theta-alumina, complex of a H interstitial and a H interstitial, charge -1, spin 1/2, about C1 symmetry, nucleus: O with 4 Al at 1.83 to 2.01 Å, 2.24 Å from the atom with the most spin | HSE06 (remark: this charge is never the stable one) | isotropic ¹⁷O hyperfine coupling a -26.2 MHz | axial ¹⁷O hyperfine coupling b (A∥ = a + 2b) -5.31 MHz | quadrupole coupling eQVzz/h of ¹⁷O -1.03 MHz | field-gradient asymmetry η 0.20 | net spin on the atom (in its Voronoi cell) 0.030 electrons | net s spin on the atom (in its PAW sphere) 0.003 electrons
monoclinic zirconia in P2$_1$/c, #14, complex of a Sc-for-Zr substitution and a Cl-for-O substitution, charge +1, spin 1/2, on the O site with 3 Zr at a mean 2.09 Å, about C1 symmetry, nucleus: O with 2 Zr at 2.18 to 2.26 Å, 1 Sc at 2.30 Å and 1 Cl at 2.40 Å, with the most spin | DD-PBE0 on HSE06 geometries (remark: this charge is never the stable one) | isotropic ¹⁷O hyperfine coupling a -44.9 MHz | axial ¹⁷O hyperfine coupling b (A∥ = a + 2b) -118 MHz | quadrupole coupling eQVzz/h of ¹⁷O -13.2 MHz | net spin on the atom (in its Voronoi cell) 0.774 electrons
monoclinic HfO2 in P21/c, Sc on Hf's site next to Zr on Hf's site, charge +1, spin 1, about C1 symmetry, nucleus: O with 3 Hf at 2.04 to 2.20 Å, 4.03 Å from the atom with the most spin | r²SCAN on HSE06 geometries (remark: in a test radical the isotropic part was over 25% off the all-electron value) | isotropic ¹⁷O hyperfine coupling a -11.8 MHz | axial ¹⁷O hyperfine coupling b (A∥ = a + 2b) -9.94 MHz
ordered Hf$_{0.5}$Zr$_{0.5}$O$_2$ in Pc, #7, Au-for-Hf substitution, polar orthorhombic phase, Hf and Zr in alternate (001) planes, charge -2, spin 1/2, about C1 symmetry, nucleus: O with 1 Zr at 2.07 Å, 1 Hf at 2.08 Å and 1 Au at 2.09 Å, 2.09 Å from the atom with the most spin | HSE06 | isotropic ¹⁷O hyperfine coupling a -66.0 MHz | axial ¹⁷O hyperfine coupling b (A∥ = a + 2b) -17.1 MHz | quadrupole coupling eQVzz/h of ¹⁷O -4.43 MHz | field-gradient asymmetry η 0.53 | net spin on the atom (in its Voronoi cell) 0.103 electrons | net s spin on the atom (in its PAW sphere) 0.008 electrons